Simulation summary

trigonal Cs₂I₃K (P-3m1) by DFT-r2SCAN => hole mass (harmonic mean over directions) 1.519 m_e
rhombohedral Br₂CaHg (R-3m) by DFT-PBEsol => hole mass (harmonic mean over directions) 1.355 m_e, elastic constant C11 19.82 GPa, elastic constant C12 4.40 GPa, elastic constant C13 0.89 GPa, elastic constant C33 5.84 GPa
SrLaAuSTe2 (Cmcm) by DFT-r2SCAN => hole mass (harmonic mean over directions) 0.405 m_e
monoclinic LaMo₂N₆Y (Pm) by DFT-PBEsol (remark: doubtful) => hole mass (harmonic mean over directions) 1.359 m_e
monoclinic ordered Bi₂S₂.₅Se₀.₅ (C2/m) by MS1 (remark: doubtful) => hole mass (harmonic mean over directions) 0.991 m_e
Lu2SnGeO7 (Imma) by DFT-r2SCAN => hole mass (harmonic mean over directions) 1.876 m_e, median energy of the optical transitions 9.967 eV, energy of mixing from Lu2Sn2O7 and Lu2Ge2O7 in the Fd-3m structure 4.191 meV/atom
trigonal HgMg₂Se₂Te (P3m1) by r²SCAN+D3(BJ) => hole mass (harmonic mean over directions) 0.239 m_e
monoclinic STeW (Pm), 2D sheet, N = 2 layers by WC (remark: doubtful) => hole mass (harmonic mean over directions) 1.344 m_e
monoclinic K₂NiTe₂ (C2/m) by DFT-PBEsol (remark: doubtful: the gap is so narrow that the bands may be inverted) => hole mass (harmonic mean over directions) 2.263 m_e
Ra2Na3AgSi2S8 (P2) by DFT-PBEsol => hole mass (harmonic mean over directions) 1.154 m_e, median energy of the optical transitions 6.270 eV, energy of mixing from RaAg2SiS4 and RaNa2SiS4 in the I222 structure 0.774 meV/atom
BaPbAlBiO6 (F-43m) by DFT-r2SCAN (remark: doubtful) => hole mass (harmonic mean over directions) 1.192 m_e
monoclinic ordered WSe₀.₂₅S₁.₇₅ (Cm) by r²SCAN+D3(BJ) => hole mass (harmonic mean over directions) 0.667 m_e, energy of mixing from WSe2 and WS2 in the P63/mmc structure 2.306 meV/atom
TlAsS2 (P-1) by SG4 => hole mass (harmonic mean over directions) 0.529 m_e
chalcopyrite cadmium silicon arsenide by DFT-PBEsol => hole mass (harmonic mean over directions) 0.105 m_e, highest zone-centre vibration of the computed cell 380.3 cm⁻¹
monoclinic Ga₂InS₂Se (Cm) by optB88-vdW => hole mass (harmonic mean over directions) 0.660 m_e
Bi2Sb4S4Te5 (Cm) by r²SCAN+rVV10 (remark: doubtful: the gap is so narrow that the bands may be inverted) => hole mass (harmonic mean over directions) 0.159 m_e
rhombohedral BrRhTe (R3m) by LDA+U => hole mass (harmonic mean over directions) 1.245 m_e
monoclinic BrNaO₂S (P2₁/m) by OFR2 => hole mass (harmonic mean over directions) 0.931 m_e
triclinic AgBaF₅ (P-1) by HISS (remark: doubtful) => hole mass (harmonic mean over directions) 8.950 m_e
monoclinic Fr₂I₅Tl₃ (C2/m) by r²SCAN+D3(BJ)-ATM (remark: doubtful) => hole mass (harmonic mean over directions) 0.876 m_e
SnPbGeBr6 (P312) by r²SCAN+rVV10 => hole mass (harmonic mean over directions) 0.902 m_e, shear modulus (Hill average) 7.44 GPa, Young's modulus (Hill average) 19.49 GPa, energy of mixing from Pb2GeBr6 and Sn2GeBr6 in the P-31m structure 0.163 meV/atom, Poisson's ratio (Hill average) 0.309
rocksaline MgN₂W by DFT-PBEsol => hole mass (harmonic mean over directions) 0.366 m_e
monoclinic ordered Mg₀.₅Cd₀.₅S (Cm) by DFT-r2SCAN => hole mass (harmonic mean over directions) 0.650 m_e
CdZnHg2STe3 (Amm2) by DFT-r2SCAN (remark: doubtful: the gap is so narrow that the bands may be inverted) => hole mass (harmonic mean over directions) 0.074 m_e
orthorhombic BrCl₂IPdRb₂ (Amm2) by LAK (remark: doubtful) => hole mass (harmonic mean over directions) 1.764 m_e
tetragonal Ag₃Cl₄Li (I-42m) by WC => hole mass (harmonic mean over directions) 1.354 m_e
monoclinic Hg₂MgSe₂Te₈Zn₇ (Cm) by DFT-r2SCAN => hole mass (harmonic mean over directions) 0.242 m_e
monoclinic Hf₃Pt₂Se₁₀ (C2/m), 2D sheet, N = 2 layers by GAM => hole mass (harmonic mean over directions) 0.387 m_e
tetragonal Hg₃Se₄Sn (I-42m) by DFT-r2SCAN (remark: doubtful: the gap is so narrow that the bands may be inverted) => hole mass (harmonic mean over directions) 0.725 m_e
tetragonal BaLi₂SiTe₄ (I-42m) by DFT-r2SCAN => hole mass (harmonic mean over directions) 0.537 m_e
monoclinic NiC₄N₂H₈O₄ (C2/m), 2D sheet, N = 2 layers by rVV10 => hole mass (harmonic mean over directions) 1.093 m_e, largest spin moment on one atom 1.587 μB
monoclinic AsBe₄N₆Sb (Cm) by DFT-r2SCAN => hole mass (harmonic mean over directions) 0.703 m_e, shear modulus (Hill average) 138.3 GPa, Young's modulus (Hill average) 332.8 GPa, energy of mixing from Be2SbN3 and Be2AsN3 in the Cmc21 structure 8.866 meV/atom, Poisson's ratio (Hill average) 0.203, longitudinal speed of sound in a polycrystal 8.813 km/s